Formula; Symmetry; Case; Functional; Remark; Result
4H-SiC; -; Nb replacing C (NbC), 4H, C(k) site, q = +1, off-center Nb, no phonon-carrier scattering, n_def = 1×10²⁰ cm⁻³, orientational average; HSE06 (partly with r2SCAN force constants) + T-matrix and Boltzmann transport; "the same calculation in r2SCAN missed its lab check on dopants that give free carriers; the defect's scattering is probably a little low; from a small supercell, whose images affect the defect strongly"; LTC at 300 K with the defect modelled solely by changes in interatomic force constants 223 W/mK
beta-Ga₂O₃; C2/m; H interstitial defect (Hᵢ), q = +1, defect density 1×10²⁰ cm⁻³, without phonon-carrier scattering, orientational average; r2SCAN + T-matrix and Boltzmann transport; "this method missed its lab check on dopants that give free carriers; the defect's scattering is probably a little low"; "300 K lattice thermal conductivity with phonon MFPs boundary-limited to 20 nm 5.73 W/mK; 300 K lattice thermal conductivity with phonon MFPs boundary-limited to 100 nm 9.40 W/mK; 300 K lattice thermal conductivity with phonon MFPs boundary-limited to 1000 nm 14.4 W/mK"
C; Fd-3m; H on C's site, neutral, 1 unpaired electron, H relaxed off the site; PBEsol (partly with r2SCAN force constants) + T-matrix and Boltzmann transport; "the same calculation in r2SCAN missed its lab check; leaves out scattering by the defect's spin or reorientation; rough, as it's largely extrapolated to long waves; from a small supercell, whose images affect the defect strongly"; lattice part of the thermal conductivity at 300 K with 1 × 10²¹ defects per cm³ 163 W/mK
zinc-blende InP; F-43m; Nb on In's site, charge +2, no free-carrier scattering, 1e20 defects/cm³; PBEsol (partly with r2SCAN force constants) + T-matrix and Boltzmann transport; "the same calculation in r2SCAN missed its lab check on dopants that give free carriers; the defect's scattering is probably a little low; from a small supercell, whose images affect the defect strongly"; "300 K lattice thermal conductivity with phonon MFPs boundary-limited to 20 nm 3.20 W/mK; 300 K lattice thermal conductivity with phonon MFPs boundary-limited to 100 nm 6.41 W/mK; 300 K lattice thermal conductivity with phonon MFPs boundary-limited to 1000 nm 11.9 W/mK"
α-Al2O3; R-3c; Ge on Al's site, charge -3, Ge relaxed off the site, no free-carrier scattering, 1e20 defects/cm³, averaged over directions; HSE06 (partly with r2SCAN force constants) + T-matrix and Boltzmann transport; "the same calculation in r2SCAN missed its lab check on dopants that give free carriers; the defect's scattering is probably a little low; may not be converged in the phonon mesh"; "300 K lattice thermal conductivity with phonon MFPs boundary-limited to 20 nm 8.86 W/mK; 300 K lattice thermal conductivity with phonon MFPs boundary-limited to 100 nm 12.6 W/mK; 300 K lattice thermal conductivity with phonon MFPs boundary-limited to 1000 nm 17.7 W/mK"
zinc-blende GeSi; F-43m; In on Si's site, ordered model, charge -1, no free-carrier scattering, 1e20 defects/cm³; r2SCAN + T-matrix and Boltzmann transport; "this method missed its lab check on dopants that give free carriers; the real, disordered material conducts heat much less well"; "LTC at 300 K with the defect modelled solely by its mass difference ΔM 59.9 W/mK; LTC at 300 K with the defect modelled solely by changes in interatomic force constants 81.2 W/mK"
wurtzite ZnO; -; Na replacing Zn (NaZn), defects of charge -1, no scattering by free electrons or holes, mean over crystal directions; HSE06 (partly with r2SCAN force constants) + T-matrix and Boltzmann transport; "the same calculation in r2SCAN missed its lab check on dopants that give free carriers; the defect's scattering is probably a little low"; "phonon thermal conductivity at 300 K and a defect density of 1 × 10¹⁷ cm⁻³ 54.1 W/mK; phononic thermal conductivity at 300 K with 1 × 10¹⁸ defects per cubic centimeter 54.0 W/mK; lattice thermal conductivity (LTC) with 1 × 10^19 defects/cm^3 at T = 300 K 53.0 W/mK; lattice thermal conductivity at 300 K for a defect concentration of 1 × 10²⁰ cm⁻³ 45.1 W/mK; lattice part of the thermal conductivity at 300 K with 1 × 10²¹ defects per cm³ 22.7 W/mK"
hexagonal GaN; -; Si replacing N (SiN), q = -1, defect density 1×10²⁰ cm⁻³, without phonon-carrier scattering, orientational average; HSE06 (partly with r2SCAN force constants) + T-matrix and Boltzmann transport; "the same calculation in r2SCAN missed its lab check on dopants that give free carriers; the change in the bonds probably reaches beyond the atoms calculated"; LTC at 300 K with the defect modelled solely by its mass difference ΔM 233 W/mK